Calculations on a surface In atom (bonded to H and 3 P; 0.1 Å below the adsorbate-free surface's top heavy atom) beside the adsorbed product of the step H2 → H* + H* (H2 dissociates at a bond to H) on bare (110) face of InP (adsorbate coverage of 0.68 per nm²) with PBEsol ΔSCF on r2SCAN+rVV10 geometries (remark: its lab check passed, but had no case like this; the product may have lower forms) yield a core-level In 3d5/2 binding-energy shift (relative to the substrate's own line) of -0.15 eV. With PBEsol ΔSCF on r2SCAN+rVV10 geometries, we obtain for an In atom (bonded to 3 Cl) of intact adsorbed InCl3 on bare (100) face of TiN (adsorbate coverage of 0.86 per nm²) (remark: not checked against measurements; partly dissociated, with a bond stretched by over 18%; a charge-transfer final state, so the main line may lie higher) a core-level In 3d5/2 binding-energy shift (relative to In bonded to 3 Cl in gaseous InCl3, after adding the adsorbate-free surface's work function) of -5.22 eV. With HSE06 ΔSCF on r2SCAN+rVV10 geometries, we obtain for a surface In atom (bonded to 3 As, and to O of the adsorbate; 0.3 Å below the adsorbate-free surface's top heavy atom) beside the adsorbed product of the step MeOH → OMe* + H* (MeOH dissociates at a bond to H) on bare (110) face of InAs (adsorbate coverage of 0.64 per nm²) (remark: its lab check passed, but had no case like this; the product may have lower forms) a core-level In 3d5/2 binding-energy shift (relative to the substrate's own line) of -0.23 eV. With r2SCAN ΔSCF on r2SCAN+rVV10 geometries, we obtain for a surface In atom (bonded to 5 O, and to O of the adsorbate; 1.0 Å below the adsorbate-free surface's top heavy atom; one of 3 alike) beside reacted H2O2 (split into HO2 (on In) and H (on O)) on adsorbate-free In2O3(111) in the bixbyite structure (adsorbate coverage of 0.56 per nm²) (remark: other products may be lower) a core-level In 3d5/2 binding-energy shift (relative to the substrate's own line) of 0.22 eV, an initial-state part of the In 3d5/2 shift (relative to the substrate's own line) of 0.10 eV and a final-state (screening) part of the In 3d5/2 shift (relative to the substrate's own line) of 0.12 eV. Calculations on an In atom (in CH3In; bonded to C, and to 4 O of the surface) of the adsorbed product of the step O-H* + O-InMe2* → (O)2InMe* + CH4 (earlier: InMe3 binds at O-H and loses Me as CH4) on hydroxylated rutile SnO2(110) with 4.7 terminal and 4.7 bridging OH per nm² (adsorbate coverage of 0.78 per nm²) with PBEsol ΔSCF on r2SCAN+rVV10 geometries (remark: not checked against measurements; the product may have lower forms) yield a core-level In 3d5/2 binding-energy shift (relative to In bonded to 3 C in gaseous InMe3) of -0.36 eV. Calculations on an In atom (in C2H6In; bonded to 2 C, and to 3 Cu of the surface) of the adsorbed product of the step InMe3 → InMe2* + Me* on bare Cu(111) (coverage 1.14 per nm²) with r2SCAN ΔSCF on r2SCAN+rVV10 geometries (remark: not checked against measurements; the product may have lower forms) yield a core-level In 3d5/2 binding-energy shift (relative to In bonded to 3 C in gaseous InMe3, after adding the adsorbate-free surface's work function) of -1.97 eV, an initial-state part of the In 3d5/2 shift (relative to In bonded to 3 C in gaseous InMe3, after adding the adsorbate-free surface's work function) of 0.94 eV and a final-state (screening) part of the In 3d5/2 shift (relative to In bonded to 3 C in gaseous InMe3, after adding the adsorbate-free surface's work function) of -2.91 eV. With PBEsol ΔSCF on r2SCAN+rVV10 geometries, we obtain for an In atom (in C2H6In; bonded to 2 C, and to 2 O of the surface) of reacted InMe3 (split into C2H6In (on O) and CH3 (on Ge)) on Ge(100)-(2×1):H,OH with one of each on every dimer and all OH along the same edge of the row (adsorbate coverage of 0.78 per nm²) (remark: not checked against measurements; other products may be lower) a core-level In 3d5/2 binding-energy shift (relative to In bonded to 3 C in gaseous InMe3) of -1.04 eV.